freestanding 1T-HfS2 monolayer with one Hf adatom
functional: rev-vdW-DF2
remark: depends on the cell's size; not checked against measurements
binding energy of the free neutral atom to the sheet (positive if bound): 5.16 eV